HSE06 run on zinc blende Ge₀.₅Si₀.₅ in F4̄3m, #216, N at an interstitial site, ordered model, q = -1 (remark: from a small supercell, whose images affect the defect strongly) finished: on-site force constant of N (softest direction) = 2.6 eV/Å², on-site force constant of N (intermediate direction) = 13.1 eV/Å², on-site force constant of N (stiffest direction) = 39.7 eV/Å²
r²SCAN with half a core hole run on non-crystalline In–Ga–Zn oxide with [In]:[Ga]:[Zn] = 2:1:2, O atom (neighbours Zn at 1.88 Å (which has 3 O), Zn at 1.94 Å (4 O), In at 2.03 Å (6 O); 3.02 Å from the defect) at an O vacancy (charge 0; the missing O was bonded to 1 In and 3 Zn; nearest metals Zn at 1.5 Å, Zn at 1.6 Å, In at 2.0 Å, Zn at 3.1 Å and Ga at 3.6 Å), broadening = 1 eV, energy calibrated to expt. ZnO peak (remark: such values missed their lab check; a learned potential made the glass) finished: onset of the O K-edge absorption (where the cross-section reaches 0.25 Mb) = 531.41 eV, centroid of the O K-edge absorption (over 528 to 548 eV) = 538.70 eV, peak energy of the O K-edge absorption (1st of 5 peaks) = 533.7 eV, peak energy of the O K-edge absorption (2nd of 5 peaks) = 537.8 eV, peak energy of the O K-edge absorption (3rd of 5 peaks) = 539.3 eV, peak energy of the O K-edge absorption (4th of 5 peaks) = 541.1 eV